Computed values

When P substituting for Se (site 3 of 3) in Hf2SnSSe5 (Cm) (1 in 30) is calculated with HSE06+D3(BJ), the computed width of the largest electronic gap close to E_F is 0.587 eV and the computed electronic gap between occupied and empty levels is 0.000 eV.